DFT results

1. beta-tin monosulfide: rev-vdW-DF2 directional harmonic mean hole mass ⟨1/mh*⟩⁻¹ 0.120 m0; vs experiment: SnS (orthorhombic, Pnma): hole mass 0.95 m_e (density-of-states)
2. GeSe (germanium selenide), nanosheet, biaxially strained in plane by +3%: LDA (remark: without LO-TO splitting) maximum zone-center phonon frequency (no LO-TO splitting) 246 1/cm
3. Ga2CS (P3m1, No. 156): r2SCAN E_form -0.17 eV per atom
4. Fe2CoPd (P4/mmm): PBEsol (remark: doubtful) DOS within ~0.2 eV of EF 0.971 states/eV per atom, near-EF spin polarization -64.59 %
5. Ti2Fe4O9 (Cc, No. 9): PBE+U unit-cell edge length a 9.784 Å, unit cell dimension b 5.140 Å, cell parameter along the c axis 12.86 Å, β angle of the conventional unit cell 93.90 degrees
6. In4NP3 (R3m, No. 160): PBE bulk modulus B 66 GPa
7. Cd3SeTe2 (Imm2, No. 44), P = 4 GPa: PBEsol largest Se–ligand distance in the first coordination shell 2.592 Å, ΔV/V0 -7.128 %
8. HgTiNSb (P3m1, No. 156), P = 8 GPa: LDA (remark: doubtful) DOS within ~0.2 eV of EF 0.144 states/eV per atom
9. 4H-germanium carbide: r2SCAN mean atomic volume 12.0 Å³ per atom
10. ScInN2 (Cm), -3.6% uniaxial strain along [100]: HSE06 calculated band gap 1.98 eV
11. PbSn (R-3m, No. 166): PBEsol DOS within ~0.2 eV of EF 0.518 states/eV per atom, ⟨vF⟩ 13.36 10⁵ m/s, ΔE (vs. P2/c phase) -37.60 meV/atom
12. TlGeI3 (R3m): r2SCAN mean atomic volume 43.7 Å³ per atom
13. CuZn2GaSe4 (R3m, No. 160), biaxially strained by +1% in the (0001) plane: MACE-MPA-0 (machine-learned potential) mean atomic volume 24.0 Å³ per atom
14. Cd2SSe (R3m, No. 160), +1.5% (0001) biaxial strain, out-of-plane dimension fixed: PBEsol directional harmonic mean hole mass ⟨1/mh*⟩⁻¹ 0.186 m0, E_strained − E_unstrained 3.934 meV/atom, average in-plane stress (σxx + σyy)/2 (tensile > 0) 1.814 GPa
15. AuCu2Sn (F-43m, No. 216): rVV10 DOS within ~0.2 eV of EF 0.250 states/eV per atom, ⟨vF⟩ 10.05 10⁵ m/s
16. Ni3Sb (P63/mmc), +1.5% biaxial strain in the (0001) plane: PBEsol unit-cell edge length a 5.300 Å, cell parameter along the c axis 4.152 Å, theoretical density 9.794 g cm⁻³, mean NN distance 2.566 Å, minimum distance from Ni to its nearest neighbors 2.552 Å, largest Ni–ligand distance in the first coordination shell 2.728 Å
17. ScBN2 (P4/mmm, No. 123): LDA (remark: without LO-TO splitting) maximum zone-center phonon frequency (no LO-TO splitting) 745 1/cm
18. Pt2NBr (P-4m2), on the lattice of Pt2NI: PBEsol mean NN distance 2.217 Å, Br-site bond length averaged over the 4 nearest neighbours 2.634 Å
19. LuTaO4 (Pc): PBE (remark: doubtful: it includes the strain energy of another functional's geometry) E_form -3.36 eV per atom
20. B2 CoFe (Pm-3m), at 7.5 GPa: r2SCAN (remark: doubtful) ⟨vF⟩ 5.768 10⁵ m/s
21. SnSe (tin monoselenide) (P63/mmc, No. 194): rev-vdW-DF2 E_form -0.41 eV per atom; vs experiment: SnSe (SOL-B): formation enthalpy -22.6 kcal/mol (298 K)
22. Lu2FeAlO6 (I4/m, No. 87): PBE (remark: not the ground state) maximum local spin moment 3.908 μ_B
23. Ge3Si3N8 (P-6, No. 174): r2SCAN calculated band gap 3.58 eV
24. Pt3Mg3SnSb (Pmm2, No. 25): SevenNet-l3i5 (machine-learned potential) (remark: doubtful: it relaxed to a cell whose proportions differ from the given one's by over 8%) E_form -0.45 eV per atom